Task: estimate the r2SCAN+rVV10 result for the band of the antisymmetric deformation of CH3 bonded to C (2 modes per cell) at the reacting site after the step O-H* + SiMe3(OEt) → O-SiMe2(OEt)* + CH4 on amorphous SiO₂ with 4.1 OH/nm² (A_cell = 1.5 nm²) (remark: such values missed their lab check in r2SCAN+rVV10; one small patch, and a learned potential made the glass; the product may have lower forms).
Answer: harmonic wavenumber (intensity-weighted mean) 1467 cm-1 and harmonic wavenumber with D in place of H 1055 cm-1